Crystal, Symmetry, System, Functional, Remark, Result
Al₃Ga₃N₂P₄, "P3m1, no. 156", -, DFT-PBEsol, -, VRH shear modulus G 52.86 GPa; Young's modulus (Voigt–Reuss–Hill average) 135.5 GPa; elastic stiffness coefficient c11 174.3 GPa; elastic stiffness coefficient c12 67.81 GPa; elastic stiffness coefficient c13 55.17 GPa; elastic stiffness coefficient c33 229.4 GPa
Na2GeI4, I4/mmm, -, DFT-PBEsol, -, calculated Eg (direct) 0.762 eV
CoV, "Pm3̄m, no. 221", "+3% strain along [111], no Poisson relaxation", DFT-PBEsol, -, DOS near EF (about ±0.2 eV) 1.067 states/eV per atom; Fermi-surface average of vF 2.541 10⁵ m/s; spin polarization near the Fermi level 69.34 %; maximum site-projected spin moment 1.211 μ_B; magnetocrystalline anisotropy per atom (positive favours an easy axis over an easy plane) 0.002 meV/atom; Ku 0.026 MJ/m³
NbSc₆Zr, "Pmm2, no. 25", -, MACE-MPA-0 (machine-learned potential), -, formation energy 0.02 eV atom⁻¹
NbRhAu, I4mm, -, DFT-r2SCAN, -, formation energy -0.36 eV atom⁻¹
C15 NpRu₂, -, -, DFT (LDA), -, DOS near EF (about ±0.2 eV) 2.508 states/eV per atom; spin polarization near the Fermi level 48.70 %; maximum site-projected spin moment 2.850 μ_B
Pt₂S₃Se₃Sn, "P3m1, no. 156", "(0001) plane strained biaxially by -2.4%, remaining dimensions unchanged", HSE06+D3, -, average nearest-neighbor distance ⟨dNN⟩ 2.471 Å; minimum first-shell coordination distance d_min of Sn 2.628 Å; largest Sn–ligand distance in the first coordination shell 2.632 Å
CdGeMg₂S₄, "Cm, no. 8", +2% equibiaxial strain in (001), r2SCAN+rVV10, -, largest Ge–ligand distance in the first coordination shell 2.966 Å; out-of-plane strain ε⊥ for the (001) orientation -1.112 %
CaO₆RuSr₂, "I4/m, no. 87", -0.8% equibiaxial strain in (001), DFT-HSE06, -, maximum site-projected spin moment 1.183 μ_B; strain-induced change in total energy 1.239 meV/atom; average in-plane stress (tensile positive) -1.851 GPa
NiO₃Sc, "R3c, no. 161", -, MACE-MPA-0 (machine-learned potential), -, average volume per atom 10.6 Å³/atom
Al₄IrNi₂Rh, "R3̄m, no. 166", -, DFT-PBEsol, -, average volume per atom 12.6 Å³/atom
GaNiW₆, "Pm3̄, no. 200", -, SevenNet-0 (machine-learned potential), -, VRH shear modulus G 108.1 GPa; Young's modulus (Voigt–Reuss–Hill average) 292.0 GPa; elastic stiffness coefficient c11 593.2 GPa; elastic stiffness coefficient c12 193.2 GPa; elastic stiffness coefficient c44 69.73 GPa; Voigt-Reuss-Hill Poisson ratio ν_VRH 0.351
MoS₈TiZr₂, "P3̄m1, no. 164", -, rev-vdW-DF2, -, DOS near EF (about ±0.4 eV) 0.308 states/eV per atom
AsPaSe, "P4/nmm, no. 129", -, mBEEF, doubtful, net spin moment 0.39 μB/atom
S₆Se₄Sn₃Ti₂, "P3m1, no. 156", -, PET-OMat-S+D3(BJ) (machine-learned potential), -, formation energy -0.76 eV atom⁻¹
OSc₄Zr, "C2/c, no. 15", -, DFT-r2SCAN, -, formation energy -1.08 eV atom⁻¹
HfO₆Si₂, "C2, no. 5", -, GW (G₀W₀@PBEsol), -, calculated bandgap energy 7.57 eV
S₂Zr, "P6₃mc, no. 186", "(0001) plane strained biaxially by +1%, remaining dimensions unchanged", r2SCAN+D3(BJ), -, harmonic mean of the directional hole effective masses 0.877 m_0; strain-induced change in total energy 2.254 meV/atom; average in-plane stress (tensile positive) 1.644 GPa
Ge₂Ni₃Pd₃Si₂, "Cm, no. 8", -, PET-OMat-S (machine-learned potential), -, "VRH shear modulus G 28.00 GPa; Young's modulus (Voigt–Reuss–Hill average) 78.44 GPa; Voigt-Reuss-Hill Poisson ratio ν_VRH 0.401; longitudinal wave velocity of the polycrystalline aggregate 4.590 km/s; speed of sound (shear waves, polycrystal) 1.869 km/s; θD from elastic constants 258.7 K"
CoCuNi₆, "P4/mmm, no. 123", -, PBEsol+DMFT, -, largest screened d-shell local moment in the paramagnetic phase 1.300 μ_B; largest instantaneous d-electron local moment 1.755 μ_B; quasiparticle mass enhancement 2.584
ScTeCl, Pmmn, -, RPA@r2SCAN, -, formation energy -1.79 eV atom⁻¹
Ta3WTi2C6, P-3m1, -, MACE-MPA-0 (machine-learned potential), -, formation energy -0.63 eV atom⁻¹
AsPdSbSrZn, "P4/nmm, no. 129", -, DFT-PBEsol, -, lowest optical phonon frequency at Γ (imaginary shown as negative) -35.97 cm⁻¹
Cl₂FPb, "I4/mmm, no. 139", -, B1WC, -, calculated Eg (direct) 2.340 eV